Formula; Space group; Theory; Atomic volume [A^3/atom]
FeIr4Zn2Sn; P4/mmm; DFT (r2SCAN); 14.3